When SrCa2NSb in P4/mmm, tetragonal is calculated with DFT-HSE06, the volume is 25 Å³ per atom.